DFT results

NaIrH2Cl8 (C2/m) by r2SCAN+rVV10 -> distance between the nearest hydrogen and chlorine atoms 1.30 Å, distance between the nearest iridium and chlorine atoms 2.27 Å, distance between the nearest sodium and chlorine atoms 2.76 Å
Li7US6 (R3, no. 146) by DFT-r2SCAN -> distance between the nearest lithium and sulfur atoms 2.39 Å, distance between the nearest uranium and sulfur atoms 2.62 Å
CaY2S4 (Pnma, no. 62) by DFT-r2SCAN -> distance between the nearest yttrium and sulfur atoms 2.65 Å, distance between the nearest calcium and sulfur atoms 2.98 Å
Ba3Mg2 (P-3m1) by DFT-r2SCAN -> distance between the nearest barium and magnesium atoms 3.61 Å
K3PbPu3S8 (R-3m, no. 166) by r2SCAN+rVV10 -> distance between the nearest plutonium and sulfur atoms 2.72 Å, distance between the nearest lead and sulfur atoms 2.93 Å, distance between the nearest potassium and sulfur atoms 3.18 Å
AgP10 (P-1, no. 2) by r2SCAN+rVV10 -> first-neighbor distance r(P–P) 2.15 Å, distance between the nearest silver and phosphorus atoms 2.45 Å
W5Mn (Cmmm) by DFT-r2SCAN -> first-neighbor distance r(W–W) 2.69 Å, distance between the nearest tungsten and manganese atoms 2.70 Å
MoGa5 (P6322) by DFT-r2SCAN -> first-neighbor distance r(Ga–Ga) 2.73 Å, distance between the nearest molybdenum and gallium atoms 2.73 Å
ZrFe3 (R-3m, no. 166) by DFT-r2SCAN -> first-neighbor distance r(Fe–Fe) 2.45 Å, distance between the nearest zirconium and iron atoms 2.86 Å
CoNiRh4Ga2 (P4/mmm) by DFT-r2SCAN -> distance between the nearest nickel and rhodium atoms 2.56 Å, distance between the nearest rhodium and gallium atoms 2.56 Å, distance between the nearest cobalt and rhodium atoms 2.58 Å
Pd2CuAu (P4/mmm, no. 123) by DFT-r2SCAN -> distance between the nearest palladium and copper atoms 2.59 Å, first-neighbor distance r(Au–Au) 2.83 Å
C4H7N9 (P21/c) by r2SCAN+rVV10 -> distance between the nearest hydrogen and nitrogen atoms 1.03 Å, distance between the nearest carbon and hydrogen atoms 1.09 Å, first-neighbor distance r(N–N) 1.31 Å, distance between the nearest carbon and nitrogen atoms 1.33 Å
V2IrC (R-3m, no. 166) by DFT-r2SCAN -> distance between the nearest vanadium and carbon atoms 1.99 Å, distance between the nearest vanadium and iridium atoms 2.69 Å
SrCoGe3 (I4mm) by DFT-r2SCAN -> distance between the nearest cobalt and germanium atoms 2.29 Å, distance between the nearest strontium and germanium atoms 3.17 Å
Ba3O2Br2 (C2/m, no. 12) by r2SCAN+rVV10 -> distance between the nearest barium and oxygen atoms 2.49 Å, distance between the nearest barium and bromine atoms 3.28 Å
V2O3F3 (P1, no. 1) by r2SCAN+U -> distance between the nearest vanadium and oxygen atoms 1.60 Å, distance between the nearest vanadium and fluorine atoms 1.88 Å
CaC2-type barium carbide by DFT-r2SCAN -> first-neighbor distance r(C–C) 1.25 Å, distance between the nearest barium and carbon atoms 2.99 Å
silver by DFT-r2SCAN -> first-neighbor distance r(Ag–Ag) 2.90 Å
K3CeU2Te6 (C2/m, no. 12) by r2SCAN+rVV10 -> distance between the nearest uranium and tellurium atoms 3.18 Å, distance between the nearest cerium and tellurium atoms 3.21 Å, distance between the nearest potassium and tellurium atoms 3.49 Å
La2PdPt4As3 (P-4m2, no. 115) by DFT-r2SCAN -> distance between the nearest platinum and arsenic atoms 2.41 Å, distance between the nearest palladium and platinum atoms 2.60 Å, distance between the nearest lanthanum and platinum atoms 3.32 Å
α-cesium chloride by r2SCAN+rVV10 -> distance between the nearest cesium and chlorine atoms 3.54 Å
Ba2Ca2BiSbO (I4mm) by r2SCAN+rVV10 -> distance between the nearest calcium and oxygen atoms 2.45 Å, distance between the nearest barium and oxygen atoms 2.87 Å, distance between the nearest calcium and antimony atoms 3.31 Å, distance between the nearest calcium and bismuth atoms 3.36 Å
Ba2YScS5 (Cmc21) by r2SCAN+rVV10 -> distance between the nearest scandium and sulfur atoms 2.41 Å, distance between the nearest yttrium and sulfur atoms 2.74 Å, distance between the nearest barium and sulfur atoms 3.04 Å
TaNbMo2B4 (Amm2, no. 38) by DFT-r2SCAN -> first-neighbor distance r(B–B) 1.86 Å, distance between the nearest molybdenum and boron atoms 2.35 Å, distance between the nearest tantalum and boron atoms 2.36 Å, distance between the nearest niobium and boron atoms 2.37 Å
LaNiPdSn2 (P4/nmm, no. 129) by DFT-r2SCAN -> distance between the nearest nickel and tin atoms 2.51 Å, distance between the nearest palladium and tin atoms 2.69 Å, distance between the nearest lanthanum and tin atoms 3.41 Å
Pt4Sn (I4/m) by DFT-r2SCAN -> first-neighbor distance r(Pt–Pt) 2.77 Å, distance between the nearest platinum and tin atoms 2.81 Å
C6H3FeN2O5 (C2/c, no. 15) by r2SCAN+rVV10 -> distance between the nearest nitrogen and hydrogen atoms 1.02 Å, distance between the nearest carbon and hydrogen atoms 1.10 Å, distance between the nearest carbon and oxygen atoms 1.25 Å, distance between the nearest carbon and nitrogen atoms 1.33 Å, distance between the nearest iron and oxygen atoms 1.90 Å
EuCmZrVO6 (Cm, no. 8) by r2SCAN+U -> distance between the nearest vanadium and oxygen atoms 2.00 Å, distance between the nearest zirconium and oxygen atoms 2.06 Å, Cm–O nearest-neighbor distance 2.32 Å, distance between the nearest europium and oxygen atoms 2.38 Å
MgAgZn2 (Pmmn, no. 59) by DFT-r2SCAN -> first-neighbor distance r(Zn–Zn) 2.74 Å, distance between the nearest silver and zinc atoms 2.75 Å, distance between the nearest magnesium and silver atoms 2.79 Å
Tl3BiSc2Te6 (C2/m, no. 12) by r2SCAN+rVV10 -> distance between the nearest scandium and tellurium atoms 2.96 Å, distance between the nearest bismuth and tellurium atoms 3.10 Å, distance between the nearest thallium and tellurium atoms 3.33 Å
La3IrIn3Ge2 (P-62m, no. 189) by DFT-r2SCAN -> distance between the nearest iridium and indium atoms 2.86 Å, distance between the nearest indium and germanium atoms 2.95 Å, distance between the nearest lanthanum and iridium atoms 3.05 Å
C14H6Dy2K2O18 (P-1, no. 2) by r2SCAN+rVV10 -> distance between the nearest hydrogen and oxygen atoms 0.98 Å, distance between the nearest hydrogen and carbon atoms 1.09 Å, distance between the nearest carbon and oxygen atoms 1.25 Å, first-neighbor distance r(C–C) 1.39 Å, distance between the nearest dysprosium and oxygen atoms 2.32 Å, distance between the nearest potassium and oxygen atoms 2.69 Å